formula, symmetry, system, method, remark, electronic density of states near the Fermi level (within about 0.4 eV) [states/eV per atom]
PdTl2F5, "P4/mmm, no. 123", "neutral interstitial F (F_i), supercell of 32 atoms", DFT-LDA, "doubtful: the k-mesh, or the interpolation on it, may be too coarse", 0.131
Zr3AlSe, "Cmcm, no. 63", -, optPBE-vdW, -, 0.610
Ag3Zn2F8, "C2/m, no. 12", -, BEEF-vdW, -, 0.435
Ti3Zn2O, P4132, "Al substituting for Zn, 1 in 8", HISS, -, 0.562
TaNbC2, R3m, -, HSE06 hybrid DFT, -, 0.081
HfGe, "Fm-3m, no. 225", -, optB86b-vdW, -, 0.268
MgSn5, "P-62m, no. 189", -, DFT-LDA, doubtful, 0.488
ZrTiN, "Pmmn, no. 59", "C substituting for N (CN), on 1 of 8 sublattice sites", r2SCAN meta-GGA, -, 0.657